With WC, we obtain for a (11-20) slab of trigonal ordered Sc0.5Al0.5N (space group P3m1, trigonal) (8.3 Å film) an ionization energy of 4.12 eV.

Calculations on an ultrathin sheet of orthorhombic ordered W0.5Mo0.5S2 (space group Pmma, orthorhombic) (2 layers) with LDA yield an ionization energy of 5.66 eV.